Calculated properties

We ran r²SCAN+U on CaCo₃O₁₃P₃ (P2₁/m) and found that its CBM effective mass is 21.00 m_e. When Sr2CaPbS4 (P2/m) is calculated with r²SCAN+rVV10, the CBM effective mass is 0.49 m_e. When Se2O3F2 (P-1) is calculated with r²SCAN+rVV10, the CBM effective mass is 3.00 m_e. When Na₃BP₂ (P2₁/c) is calculated with DFT (r2SCAN), the CBM effective mass is 1.20 m_e. When Rb₇O₂Br₃ (I4/mmm) is calculated with r²SCAN+rVV10, the CBM effective mass is 0.40 m_e. When Co(O2)F2 (P2/c) is calculated with r²SCAN+U+rVV10, the CBM effective mass is 15.00 m_e. When monolithium phosphate (LiH₂PO₄) (Pna2₁) is calculated with DFT (r2SCAN), the CBM effective mass is 0.56 m_e. When RbLaN₄H₈ (C2/c) is calculated with DFT (r2SCAN), the CBM effective mass is 0.51 m_e. When Ba₆Te₂Se₃S (C2/m) is calculated with r²SCAN+rVV10, the CBM effective mass is 0.41 m_e. We ran r²SCAN+rVV10 on Sc₇CoBr₁₂ (R3̄) and found that its CBM effective mass is 10.00 m_e. We ran DFT (r2SCAN) on Y5CuW8O32 (C2) and found that its CBM effective mass is 2.80 m_e. When LuNaSiO₄ (Pnma) is calculated with DFT (r2SCAN), the CBM effective mass is 0.49 m_e. When RuOF2 (P21/c) is calculated with DFT (r2SCAN), the CBM effective mass is 4.80 m_e. We ran r²SCAN+rVV10 on NH₄VO₂(SO₄)·3H₂O (P2₁) and found that its CBM effective mass is 5.50 m_e. When GaYF₆ (C2/m) is calculated with r²SCAN+rVV10, the CBM effective mass is 0.62 m_e. We ran DFT (r2SCAN) on CuFrO₂ (Cmcm) and found that its CBM effective mass is 2.20 m_e. We ran r²SCAN+rVV10 on Ag₃RbGeS₄ (P2₁/m) and found that its CBM effective mass is 0.32 m_e. We ran r²SCAN+U on Co₄Sr₆O₁₃ (C2/m) and found that its CBM effective mass is 4.90 m_e. We ran DFT (r2SCAN) on UCe₂S₅ (Pnma) and found that its CBM effective mass is 0.86 m_e. When C₉H₁₈Cl₄N₃O₂P₃ (P1̄) is calculated with r²SCAN+rVV10, the CBM effective mass is 4.80 m_e. We ran DFT (r2SCAN) on GeSi15 (P1) and found that its CBM effective mass is 0.27 m_e. When TlSe-type thallium indium sulfide is calculated with r²SCAN+rVV10, the CBM effective mass is 0.41 m_e. We ran r²SCAN+rVV10 on HoRb₃Sb₂Te₆ (C2/m) and found that its CBM effective mass is 0.46 m_e. We ran DFT (r2SCAN) on zirconium(IV) fluoride (ZrF₄) (P1̄) and found that its CBM effective mass is 2.00 m_e.